At the r2SCAN level, an In atom (with a share of the trapped electrons; neighbours O at 2.08, 2.19 and 2.24 Å; nearest metal Zn at 2.59 Å; 1.79 Å from the defect) at an O vacancy (charge 0; the missing O was bonded to 2 In and 1 Zn; nearest metals In at 1.8 Å, Zn at 2.2 Å, In at 2.5 Å, Ga at 3.3 Å and In at 3.6 Å) in low-density amorphous structure of InGaZnO4 at 4.75 grams per cubic centimetre (remark: such values missed their lab check, which had only other elements; a learned potential made the glass; includes a lasting rearrangement of the glass) shows a C_Q(¹¹⁵In) of -337 MHz and an asymmetry η_Q of the quadrupole coupling tensor of 0.66.